Relaxed structures from a DFT study of Al(CH2CHCH2)(N(CH3)2) adsorbed on Al-terminated NiAl(100)

They can include metastable forms and reference structures, such as a clean host or a free molecule. Learned potentials proposed many of the starting structures, and made any amorphous part.

A slab (Al49C5H11NNi36), relaxed in rev-vdW-DF2 with the first 48 atoms held:
102
Lattice="10.3862 0 0 -3.9947 9.5872 0 0 0 25" pbc="T T F"
Al 1.997 0.4 6
Al 5.992 1.198 6
Al -0.399 1.997 6
Al 3.595 2.796 6
Al 7.59 3.595 6
Al 1.198 4.394 6
Al 5.193 5.193 6
Al -1.198 5.992 6
Al 2.796 6.791 6
Al 6.791 7.59 6
Al 0.399 8.389 6
Al 4.394 9.188 6
Ni 0 0 7.44
Ni 3.995 0.799 7.44
Ni 7.989 1.598 7.44
Ni 1.598 2.397 7.44
Ni 5.593 3.196 7.44
Ni -0.799 3.995 7.44
Ni 3.196 4.794 7.44
Ni 7.19 5.593 7.44
Ni 0.799 6.392 7.44
Ni 4.794 7.19 7.44
Ni -1.598 7.989 7.44
Ni 2.397 8.788 7.44
Al 1.997 0.4 8.881
Al 5.992 1.198 8.881
Al -0.399 1.997 8.881
Al 3.595 2.796 8.881
Al 7.59 3.595 8.881
Al 1.198 4.394 8.881
Al 5.193 5.193 8.881
Al -1.198 5.992 8.881
Al 2.796 6.791 8.881
Al 6.791 7.59 8.881
Al 0.399 8.389 8.881
Al 4.394 9.188 8.881
Ni 0 0 10.321
Ni 3.995 0.799 10.321
Ni 7.989 1.598 10.321
Ni 1.598 2.397 10.321
Ni 5.593 3.196 10.321
Ni -0.799 3.995 10.321
Ni 3.196 4.794 10.321
Ni 7.19 5.593 10.321
Ni 0.799 6.392 10.321
Ni 4.794 7.19 10.321
Ni -1.598 7.989 10.321
Ni 2.397 8.788 10.321
Al 3.591 2.78 11.734
Al 5.19 5.231 11.732
Al -1.198 5.984 11.746
Al 1.953 0.391 11.797
Al 6.011 1.192 11.759
Al -0.399 1.957 11.828
Al 7.615 3.579 11.752
Al 1.191 4.397 11.76
Al 2.796 6.808 11.766
Al 6.779 7.628 11.815
Al 0.407 8.381 11.769
Al 4.403 9.192 11.817
Ni 5.605 3.257 13.118
Ni 3.212 4.784 13.129
Ni 3.978 0.768 13.182
Ni 1.615 2.398 13.235
Ni -0.785 3.983 13.224
Ni 7.172 5.578 13.173
Ni -1.557 7.992 13.199
Ni 8.011 1.566 13.325
Ni 0.769 6.398 13.271
Ni 4.797 7.221 13.302
Ni 2.343 8.778 13.31
Ni 10.311 -0.001 13.502
Al 5.918 1.283 14.526
Al 3.638 2.833 14.535
Al -1.24 5.968 14.544
Al 7.571 3.603 14.579
Al 1.238 4.393 14.613
Al 5.188 5.184 14.583
Al 2.781 6.703 14.559
Al 2.093 0.42 14.668
Al 6.859 7.52 14.694
Al -0.361 2.103 14.773
Al 0.41 8.388 14.772
Al 4.215 9.142 14.764
Al -0.005 0.035 16.436
C 2.63 0.196 16.659
C -0.309 8.657 16.655
N 4.481 9.197 16.747
H 3.15 1.162 16.818
H -0.806 7.702 16.911
H 7.901 1.647 17.004
H 4.847 7.113 17.008
H 0.461 8.816 17.434
H 6.648 0.453 17.475
C 7.733 0.668 17.473
H 3.21 7.648 17.501
C 4.28 7.926 17.481
C 1.503 0.05 17.716
H -2.386 8.712 18.303
H 1.471 0.898 18.419
H 8.074 0.72 18.522
H 4.626 8.033 18.525

A slab (Al49C5H11NNi36), relaxed in rev-vdW-DF2 with the first 48 atoms held:
102
Lattice="10.3862 0 0 -3.9947 9.5872 0 0 0 25" pbc="T T F"
Al 1.997 0.4 6
Al 5.992 1.198 6
Al -0.399 1.997 6
Al 3.595 2.796 6
Al 7.59 3.595 6
Al 1.198 4.394 6
Al 5.193 5.193 6
Al -1.198 5.992 6
Al 2.796 6.791 6
Al 6.791 7.59 6
Al 0.399 8.389 6
Al 4.394 9.188 6
Ni 0 0 7.44
Ni 3.995 0.799 7.44
Ni 7.989 1.598 7.44
Ni 1.598 2.397 7.44
Ni 5.593 3.196 7.44
Ni -0.799 3.995 7.44
Ni 3.196 4.794 7.44
Ni 7.19 5.593 7.44
Ni 0.799 6.392 7.44
Ni 4.794 7.19 7.44
Ni -1.598 7.989 7.44
Ni 2.397 8.788 7.44
Al 1.997 0.4 8.881
Al 5.992 1.198 8.881
Al -0.399 1.997 8.881
Al 3.595 2.796 8.881
Al 7.59 3.595 8.881
Al 1.198 4.394 8.881
Al 5.193 5.193 8.881
Al -1.198 5.992 8.881
Al 2.796 6.791 8.881
Al 6.791 7.59 8.881
Al 0.399 8.389 8.881
Al 4.394 9.188 8.881
Ni 0 0 10.321
Ni 3.995 0.799 10.321
Ni 7.989 1.598 10.321
Ni 1.598 2.397 10.321
Ni 5.593 3.196 10.321
Ni -0.799 3.995 10.321
Ni 3.196 4.794 10.321
Ni 7.19 5.593 10.321
Ni 0.799 6.392 10.321
Ni 4.794 7.19 10.321
Ni -1.598 7.989 10.321
Ni 2.397 8.788 10.321
Al 7.589 3.599 11.746
Al 2.776 6.784 11.725
Al 4.411 9.208 11.748
Al 1.996 0.374 11.807
Al 5.967 1.203 11.758
Al -0.379 1.982 11.766
Al 3.595 2.777 11.79
Al 1.215 4.374 11.759
Al 5.219 5.193 11.755
Al -1.21 6.021 11.771
Al 6.804 7.598 11.782
Al 0.363 8.402 11.766
Ni -0.804 4.021 13.125
Ni 3.236 4.818 13.148
Ni 4.747 7.209 13.134
Ni 2.392 8.765 13.105
Ni 7.969 1.631 13.206
Ni 5.647 3.204 13.237
Ni 0.76 6.408 13.215
Ni 3.956 0.798 13.316
Ni 7.233 5.562 13.254
Ni -3.985 9.586 13.342
Ni 1.611 2.31 13.352
Ni -1.597 7.944 13.399
Al 1.26 4.485 14.537
Al 6.006 1.149 14.578
Al -0.503 2.065 14.577
Al 3.68 2.894 14.637
Al 5.176 5.236 14.603
Al 2.802 6.804 14.575
Al 6.698 7.524 14.576
Al 0.483 8.377 14.598
Al 4.329 9.179 14.565
Al 7.57 3.588 14.69
Al 2.008 0.319 14.766
Al -1.159 5.93 14.762
Al 1.41 2.638 16.267
C 8.478 3.694 16.533
C -1.372 5.144 16.63
C -0.86 2.561 16.652
N 1.862 0.762 16.751
H 9.005 1.612 16.88
H 6.3 9.499 16.923
H 3.904 1.3 17.071
H -2.137 5.763 17.133
H -0.449 5.216 17.236
H 7.725 3.519 17.324
C 3.13 0.662 17.518
H -0.499 9.207 17.518
C -3.139 9.537 17.476
H -0.253 2.74 17.587
H -2.773 8.501 17.592
H 0.671 0.364 18.483
H 2.969 0.98 18.563

A slab (Al49C5H11NNi36), relaxed in rev-vdW-DF2 with the first 48 atoms held:
102
Lattice="10.3862 0 0 -3.9947 9.5872 0 0 0 25" pbc="T T F"
Al 1.997 0.4 6
Al 5.992 1.198 6
Al -0.399 1.997 6
Al 3.595 2.796 6
Al 7.59 3.595 6
Al 1.198 4.394 6
Al 5.193 5.193 6
Al -1.198 5.992 6
Al 2.796 6.791 6
Al 6.791 7.59 6
Al 0.399 8.389 6
Al 4.394 9.188 6
Ni 0 0 7.44
Ni 3.995 0.799 7.44
Ni 7.989 1.598 7.44
Ni 1.598 2.397 7.44
Ni 5.593 3.196 7.44
Ni -0.799 3.995 7.44
Ni 3.196 4.794 7.44
Ni 7.19 5.593 7.44
Ni 0.799 6.392 7.44
Ni 4.794 7.19 7.44
Ni -1.598 7.989 7.44
Ni 2.397 8.788 7.44
Al 1.997 0.4 8.881
Al 5.992 1.198 8.881
Al -0.399 1.997 8.881
Al 3.595 2.796 8.881
Al 7.59 3.595 8.881
Al 1.198 4.394 8.881
Al 5.193 5.193 8.881
Al -1.198 5.992 8.881
Al 2.796 6.791 8.881
Al 6.791 7.59 8.881
Al 0.399 8.389 8.881
Al 4.394 9.188 8.881
Ni 0 0 10.321
Ni 3.995 0.799 10.321
Ni 7.989 1.598 10.321
Ni 1.598 2.397 10.321
Ni 5.593 3.196 10.321
Ni -0.799 3.995 10.321
Ni 3.196 4.794 10.321
Ni 7.19 5.593 10.321
Ni 0.799 6.392 10.321
Ni 4.794 7.19 10.321
Ni -1.598 7.989 10.321
Ni 2.397 8.788 10.321
Al 2.022 0.368 11.74
Al -0.411 2.016 11.717
Al 5.984 1.19 11.778
Al 3.611 2.792 11.752
Al 7.582 3.603 11.754
Al 1.205 4.438 11.763
Al 5.201 5.196 11.759
Al -1.178 6.014 11.828
Al 2.758 6.801 11.822
Al 6.802 7.583 11.764
Al 0.407 8.368 11.815
Al 4.362 9.159 11.758
Ni -0.02 0.047 13.106
Ni 1.583 2.37 13.094
Ni 8.018 1.587 13.156
Ni -0.793 3.998 13.175
Ni 3.257 4.798 13.219
Ni 4.788 7.138 13.228
Ni 3.983 0.792 13.27
Ni 5.594 3.245 13.251
Ni 7.161 5.584 13.271
Ni -1.569 7.974 13.334
Ni 2.359 8.784 13.379
Ni 0.768 6.464 13.543
Al 1.908 0.449 14.538
Al 1.229 4.3 14.514
Al 6.035 1.275 14.575
Al -0.397 2.009 14.587
Al 3.554 2.782 14.558
Al 7.628 3.538 14.59
Al 6.751 7.66 14.556
Al 4.442 9.201 14.563
Al 2.885 6.758 14.74
Al 5.226 5.173 14.776
Al -1.341 5.887 14.785
Al 0.353 8.531 14.778
Al 0.498 6.312 16.512
C 4.635 5.423 16.698
C 3.335 6.277 16.707
N 0.319 8.283 16.759
H -1.79 8.07 17.012
H 2.364 8.852 16.97
H 4.441 4.429 17.139
H 3.568 7.245 17.177
H 2.162 4.541 17.332
H 5.43 5.885 17.309
H 2.848 0.105 17.419
C 2.136 5.64 17.448
C -0.945 8.605 17.465
C 1.409 8.966 17.495
H 5.187 0.459 17.579
H 2.161 5.826 18.54
H -0.874 8.315 18.529
H 1.509 8.551 18.513

A slab (Al49C5H11NNi36), relaxed in rev-vdW-DF2 with the first 48 atoms held:
102
Lattice="10.3862 0 0 -3.9947 9.5872 0 0 0 25" pbc="T T F"
Al 1.997 0.4 6
Al 5.992 1.198 6
Al -0.399 1.997 6
Al 3.595 2.796 6
Al 7.59 3.595 6
Al 1.198 4.394 6
Al 5.193 5.193 6
Al -1.198 5.992 6
Al 2.796 6.791 6
Al 6.791 7.59 6
Al 0.399 8.389 6
Al 4.394 9.188 6
Ni 0 0 7.44
Ni 3.995 0.799 7.44
Ni 7.989 1.598 7.44
Ni 1.598 2.397 7.44
Ni 5.593 3.196 7.44
Ni -0.799 3.995 7.44
Ni 3.196 4.794 7.44
Ni 7.19 5.593 7.44
Ni 0.799 6.392 7.44
Ni 4.794 7.19 7.44
Ni -1.598 7.989 7.44
Ni 2.397 8.788 7.44
Al 1.997 0.4 8.881
Al 5.992 1.198 8.881
Al -0.399 1.997 8.881
Al 3.595 2.796 8.881
Al 7.59 3.595 8.881
Al 1.198 4.394 8.881
Al 5.193 5.193 8.881
Al -1.198 5.992 8.881
Al 2.796 6.791 8.881
Al 6.791 7.59 8.881
Al 0.399 8.389 8.881
Al 4.394 9.188 8.881
Ni 0 0 10.321
Ni 3.995 0.799 10.321
Ni 7.989 1.598 10.321
Ni 1.598 2.397 10.321
Ni 5.593 3.196 10.321
Ni -0.799 3.995 10.321
Ni 3.196 4.794 10.321
Ni 7.19 5.593 10.321
Ni 0.799 6.392 10.321
Ni 4.794 7.19 10.321
Ni -1.598 7.989 10.321
Ni 2.397 8.788 10.321
Al 6.001 1.223 11.743
Al 3.601 2.803 11.748
Al 4.387 9.225 11.735
Al 1.987 0.382 11.763
Al -0.391 2.031 11.815
Al 7.635 3.612 11.791
Al 1.185 4.387 11.807
Al 5.197 5.203 11.752
Al -1.182 5.96 11.81
Al 2.758 6.773 11.751
Al 6.798 7.583 11.753
Al 0.379 8.342 11.758
Ni 4 0.747 13.132
Ni 4.731 7.26 13.123
Ni 2.374 8.808 13.126
Ni 10.354 -0.001 13.202
Ni 5.667 3.241 13.216
Ni 7.993 1.648 13.262
Ni 1.628 2.387 13.297
Ni 3.195 4.802 13.258
Ni 7.227 5.578 13.271
Ni -1.613 7.911 13.279
Ni 0.753 6.334 13.386
Ni -0.76 4.002 13.48
Al 3.709 2.743 14.492
Al 5.172 5.276 14.537
Al 2.809 6.864 14.547
Al 6.7 7.602 14.549
Al 2.018 0.342 14.575
Al 5.971 1.167 14.557
Al 0.413 8.416 14.59
Al 4.336 9.202 14.59
Al -0.381 1.857 14.734
Al 1.348 4.374 14.735
Al 7.53 3.577 14.759
Al -1.253 6.02 14.831
Al -0.438 3.45 16.69
C 7.314 3.822 16.773
N 1.369 4.229 16.756
C -1.714 5.963 16.829
H 2.152 2.251 16.949
H 6.37 4.408 16.884
H -2.686 6.515 16.873
H 0.968 6.311 17.003
H 3.357 3.563 17.186
H 7.127 2.843 17.251
C 2.307 3.257 17.364
C -1.901 4.563 17.43
H -1.011 6.571 17.42
C 1.547 5.511 17.477
H 2.612 5.807 17.465
H 2.153 3.209 18.458
H 8.393 4.596 18.532
H 1.228 5.412 18.53
